{"compound": "Ba6TiO8", "space_group": "Fm-3m", "method": "hybrid DFT (HSE06)", "calculated VBM–CBM gap [eV]": 3.37}
{"compound": "Tl2Li3Br5 (010)", "space_group": "No. 12", "system": "4.2 Å film", "method": "DFT (LDA)", "EA [eV]": 2.53}
{"compound": "Ga2V6C", "space_group": "No. 139", "method": "DFT (PBEsol)", "electronic density of states near the Fermi level (within about 0.2 eV) [states/eV per atom]": 0.829}
{"compound": "stannite-type HgCu2GeS4", "system": "Ta substitutional on Ge, 1 in 4", "method": "HLE17", "remark": "doubtful", "M_tot per cell [μB]": 0.185, "largest local magnetic moment (spin contribution) [μB]": 0.140}
{"compound": "K2CsAt3 (11-20)", "space_group": "No. 164", "system": "10.4 Å film", "method": "MS-PBEl", "remark": "doubtful: it includes the strain energy of another functional's geometry", "surface energy σ [J m⁻²]": 0.12}
{"compound": "CrB-type GaLa", "method": "MS-PBEl", "electronic density of states near the Fermi level (within about 0.2 eV) [states/eV per atom]": 0.928, "mean magnitude of the group velocity on the Fermi surface [10⁵ m/s]": 2.295}
{"compound": "InAu3Sc2", "space_group": "No. 164", "system": "neutral Sc vacancy (next to 8 Au and 6 In), 36-atom cell", "method": "DFT (r2SCAN)", "average outward movement of the atoms coordinating the defect site [Å]": 0.000, "max. displacement of host atoms [Å]": 0.185}
{"compound": "Pb4Sn4Te5Se3", "space_group": "Cm", "method": "hybrid DFT (HSE06)", "remark": "doubtful: it includes the strain energy of another functional's geometry", "PbSnSe2–PbSnTe2 mixing energy (P21/m endmembers as reference) [meV per atom]": 34.46}
{"compound": "TaZrSe4", "space_group": "No. 164", "system": "Bi substitutional on Se (next to 3 Ta), 1 in 16", "method": "HISS", "electronic density of states near the Fermi level (within about 0.4 eV) [states/eV per atom]": 0.287}
{"compound": "La2OS2 (010)", "space_group": "No. 36", "system": "7.6 Å film", "method": "HISS+SOC", "calculated VBM–CBM gap [eV]": 3.37}
{"compound": "NpSeO5", "system": "N substitutional on O (site 3 of 3) in a sheet, 5% N", "method": "hybrid DFT (HSE06)", "remark": "doubtful", "EA [eV]": 5.35}
{"compound": "MgHf2Ir3", "space_group": "P4/mmm", "system": "(101) surface, 12.0 Å film", "method": "MS0", "WF [eV]": 3.66}
{"compound": "NbTi2C", "space_group": "No. 12", "method": "DFT (PBEsol)", "electronic density of states near the Fermi level (within about 0.2 eV) [states/eV per atom]": 0.832, "mean magnitude of the group velocity on the Fermi surface [10⁵ m/s]": 3.147, "Hill shear modulus [GPa]": 63.93, "polycrystalline Young's modulus (Hill) [GPa]": 169.2, "VRH Poisson's ratio": 0.324, "polycrystalline longitudinal sound velocity [km/s]": 6.391}
{"compound": "Al3Dy", "system": "slab cut parallel to the (111) plane, about 7 Å thick", "method": "DFT (LDA)", "remark": "doubtful", "spin polarisation in the vicinity of the Fermi level [%]": -78.66}
{"compound": "Pt2Nb2S4Te3Se", "space_group": "No. 1", "method": "r²SCAN+D3(BJ)", "ΔH_f [eV atom⁻¹]": -0.65}
{"compound": "Zn2Cu7 (10-10)", "space_group": "No. 189", "system": "6.0 Å film", "method": "DFT (PBEsol)", "surface energy σ [J m⁻²]": 1.48}
{"compound": "SnHfSrRaO6", "space_group": "No. 216", "system": "K substitutional on Ra, 1 in 4", "method": "TM", "remark": "doubtful: it includes the strain energy of another functional's geometry", "substitution energy [eV]": 4.10}
{"compound": "SbTeI", "space_group": "C2/m", "system": "neutral Te-on-Sb antisite, 36-atom cell, from the pure elements", "method": "HSE06+D3(BJ)", "remark": "doubtful: it includes the strain energy of another functional's geometry", "formation energy [eV]": 1.09}
{"compound": "V4WRu", "system": "(110) film, about 8 Å thick, with Rh for the outermost Ru", "method": "DFT (PBEsol)", "total magnetic moment per atom [μ_B/atom]": 0.06}
{"compound": "ZnSnS2", "space_group": "No. 186", "system": "O substitutional on S (4-fold site), 6.25% O", "method": "DD-r²SCANH", "calculated largest energy gap near the Fermi level [eV]": 1.371, "calculated E_gap (HOMO-LUMO) [eV]": 1.371}
{"compound": "Mg4CdTe5", "space_group": "R3m", "system": "(11-20) surface, 6.8 Å film", "method": "SCAN", "remark": "doubtful: it includes the strain energy of another functional's geometry", "surface energy σ [J m⁻²]": 0.39}
{"compound": "AlRu2Ta3", "space_group": "No. 123", "method": "DFT (PBEsol)", "electronic density of states near the Fermi level (within about 0.4 eV) [states/eV per atom]": 0.735}
{"compound": "BiSrO2Br (010)", "space_group": "No. 11", "system": "10.6 Å film", "method": "HSEsol", "EA [eV]": 1.83}
{"compound": "YAlCO", "space_group": "P63mc", "system": "neutral O vacancy, 32-atom cell, from the pure elements", "method": "DFT (PBEsol)", "formation energy [eV]": 6.11}
{"compound": "Tl2RbCsI4", "space_group": "No. 10", "system": "Pb substitutional on Tl (site 1 of 2), 1 in 8", "method": "GW (G₀W₀@r²SCAN)", "calculated E_gap (HOMO-LUMO) [eV]": 2.230}
{"compound": "Sc3Y4 (100)", "space_group": "No. 139", "system": "8.5 Å film", "method": "DFT (r2SCAN)", "WF [eV]": 3.12}
{"compound": "Cu2MnV6Ti6", "space_group": "No. 69", "method": "hybrid DFT (HSE06)", "calculated VBM–CBM gap [eV]": 0.00}
{"compound": "TaLi3O4", "space_group": "No. 13", "system": "neutral Li vacancy (site 6 of 6), 48-atom cell, from the pure elements", "method": "DFT (PBEsol)", "formation energy [eV]": 5.10}
{"compound": "Hg2CuTi-type CoMn2Ge", "method": "MACE-MPA-0 (machine-learned potential)", "ΔH_f [eV atom⁻¹]": -0.17}
{"compound": "Ag3In", "space_group": "C2/m", "method": "DFT (PBEsol)", "electronic density of states near the Fermi level (within about 0.4 eV) [states/eV per atom]": 0.301}
{"compound": "In3Pd2Sc3 (10-10)", "space_group": "No. 189", "system": "19.2 Å film", "method": "OFR2", "electronic density of states near the Fermi level (within about 0.2 eV) [states/eV per atom]": 0.695}
{"compound": "Ti5Te4 (110)", "space_group": "No. 87", "system": "14.3 Å film", "method": "hybrid DFT (HSE06)", "calculated VBM–CBM gap [eV]": 0.00}